Computed values

We ran BLYP on Mg replacing Mn (site 1 of 2) in hexagonal Mn2W [P63/mmc] (1 in 24) and found that its near-Fermi-level density of states (DOS, window half-width ≈ 0.4 eV) is 1.269 states/eV per atom.
When Sb replacing Nb (site 1 of 2) in orthorhombic VNb2ZrN4 [Pmm2] (12.5% Sb) is calculated with DFT (PBEsol), the near-Fermi-level density of states (DOS, window half-width ≈ 0.4 eV) is 0.356 states/eV per atom.
We ran BEEF-vdW on Pd12Ag3Cu [P4/mmm] and found that its near-Fermi-level density of states (DOS, window half-width ≈ 0.4 eV) is 0.965 states/eV per atom.
When cubic IrMoNbZr [F-43m] is calculated with DFT (PBEsol), the near-Fermi-level density of states (DOS, window half-width ≈ 0.4 eV) is 0.465 states/eV per atom.
We ran HSE06 hybrid DFT on N replacing C (next to 3 Si and 1 Ti) in trigonal Ti2NbSi2C5 [P3m1] (1 in 15) and found that its near-Fermi-level density of states (DOS, window half-width ≈ 0.4 eV) is 0.268 states/eV per atom.
We ran HSE06+D3(BJ) on Ag substituting for Sn in SnTiNb2S8 [C2] (1 in 4) (remark: doubtful: the cells may differ in a second way, such as a distortion that only some of them made, so their differences needn't come from the stated change) and found that its near-Fermi-level density of states (DOS, window half-width ≈ 0.4 eV) is 0.204 states/eV per atom.
We ran r2SCAN+rVV10 on Cu replacing Mg in tetragonal Zn5PdMg2 [I4/mmm] (1 in 8) (remark: doubtful: the k-mesh, or the interpolation on it, may be too coarse) and found that its near-Fermi-level density of states (DOS, window half-width ≈ 0.4 eV) is 0.254 states/eV per atom.
We ran DFT (PBEsol) on MoAl5 [C2/c] and found that its near-Fermi-level density of states (DOS, window half-width ≈ 0.4 eV) is 0.262 states/eV per atom.
When Pd replacing Si in hexagonal Fe5Si3 [P63/mcm] (8.33% Pd) is calculated with SCAN+rVV10, the near-Fermi-level density of states (DOS, window half-width ≈ 0.4 eV) is 0.640 states/eV per atom, the spin polarisation in the vicinity of the Fermi level is -55.93 %, the net magnetic moment of the simulation cell (spin only) is 39.24 μB and the largest single-site spin moment (m_max) is 2.693 μB.
When a neutral Ag antisite on the In site in tetragonal In2AgMg9 [P4/mmm] (48-atom cell) is calculated with DFT-LDA, the near-Fermi-level density of states (DOS, window half-width ≈ 0.4 eV) is 0.394 states/eV per atom.
When a neutral vacant O site in orthorhombic manganese dioxide [Pnnm] (24-atom cell) is calculated with DFT (PBEsol), the near-Fermi-level density of states (DOS, window half-width ≈ 0.4 eV) is 0.331 states/eV per atom, the spin polarisation in the vicinity of the Fermi level is -2.17 %, the net magnetic moment of the simulation cell (spin only) is 0.163 μB and the largest single-site spin moment (m_max) is 2.749 μB.
When a neutral vacant Mn site (next to 2 Mn and 6 Sb) in hexagonal SnMn4Sb3 [P-6m2] (32-atom cell) is calculated with r2SCAN meta-GGA, the near-Fermi-level density of states (DOS, window half-width ≈ 0.4 eV) is 0.392 states/eV per atom, the spin polarisation in the vicinity of the Fermi level is 16.50 %, the net magnetic moment of the simulation cell (spin only) is 52.95 μB and the largest single-site spin moment (m_max) is 4.003 μB.
When rhombohedral Sc4C2Bi [R-3m] is calculated with DFT (PBEsol), the near-Fermi-level density of states (DOS, window half-width ≈ 0.4 eV) is 0.606 states/eV per atom, the single-crystal elastic constant C11 is 195.0 GPa, the single-crystal elastic constant C12 is 58.91 GPa, the single-crystal elastic constant C13 is 28.12 GPa, the single-crystal elastic constant C33 is 153.0 GPa and the single-crystal elastic constant C44 is -14.72 GPa.
When In replacing Al in hexagonal AlAu [P-6m2] (8.33% In) is calculated with rev-vdW-DF2, the near-Fermi-level density of states (DOS, window half-width ≈ 0.4 eV) is 0.276 states/eV per atom.
When ZrTi5Ga2C2 [Amm2] is calculated with HISS, the near-Fermi-level density of states (DOS, window half-width ≈ 0.4 eV) is 0.426 states/eV per atom and the alloy formation enthalpy from the Cmcm parent compounds Ti3GaC and Zr3GaC is 19.91 meV atom⁻¹.
We ran r2SCAN meta-GGA on a neutral Pd self-interstitial in trigonal AuPd2Se3 [P-3m1] (36-atom cell) and found that its near-Fermi-level density of states (DOS, window half-width ≈ 0.4 eV) is 0.333 states/eV per atom.